1. aqueous cleavage of the Si-Ge bond of Si(OSiH3)3-GeH3 (a cluster model of SiGe under its native oxide) by HF, 1 M etchant, 3 more waters treated explicitly, associative channel: PBE0-D3(BJ)/SMD//B3LYP-D4 (remark: this method missed its lab check) ΔG(separated reactants → reactant complex) at 25 °C 34.7 kJ/mol, free energy of TS1 (Si–F formation with H transfer) relative to the isolated reactants at 25 °C 65.1 kJ/mol, G_rel of the 1st intermediate (adduct, T = 25 °C, referenced to separated reactants) 56.4 kJ/mol, Gibbs free energy of TS2 (Si–Ge bond cleavage) relative to the separated reactants at 25 °C 83.2 kJ/mol, free energy of the product complex with respect to the isolated reactants at 25 °C -56.1 kJ/mol
2. the aqueous oxidation of the Ga-Sb bond of GaCl2(H2O)-SbH2 (a cluster model of GaSb) by Br2, 3 further explicit waters, etchant at 1 mol/L, multistep oxidation: ωB97M-V/SMD//B3LYP-D4 (remark: this method missed its lab check; includes the metal's uptake of water; the metal may hold too few waters) ΔG(separated reactants → reactant complex) at 25 °C 25.3 kJ/mol, Gibbs energy of the first intermediate relative to the separated reactants (with the bond whole and no new group other than water on the metal after the oxidant has split, 25 °C) -144.4 kJ/mol, Gibbs energy of the second intermediate relative to the separated reactants (with the bond whole and no new group other than water on the metal after the oxidant has split, 25 °C) -178.5 kJ/mol, Gibbs energy ΔG of the Ga–Sb bond-breaking transition state TS3 at 25 °C referenced to infinitely separated reactants -175.3 kJ/mol, free energy of the product complex with respect to the isolated reactants at 25 °C -245.7 kJ/mol